{"formula": "Si(111) surface with each outermost Si atom capped by one H atom", "case": "S atom (in SH; bonded to H, and to Si of the surface) of reacted atomic S (turned into SH (with H from the slab, on Si)), adsorption density 0.87 nm⁻²", "xc": "r²SCAN ΔSCF on r²SCAN+rVV10 geometries", "remark": "not checked against measurements; other products may be lower", "ΔBE(S 2p3/2) vs. gas-phase H2S (reference S bonded to 2 H) [eV]": -2.95, "S 2p3/2 binding-energy shift excluding final-state relaxation, relative to S coordinated to 2 H in gaseous H2S [eV]": -0.04, "final-state term of ΔBE(S 2p3/2) vs. gas-phase H2S (reference S bonded to 2 H) [eV]": -2.91}